First-principles data

Q: What does r²SCAN give for CrB-type NiB (111) (remark: on (111), nearest to B)?
A: The energy of dissociatively adsorbed H$_2$ with adjacent fragments, using the r²SCAN functional is -0.79 eV.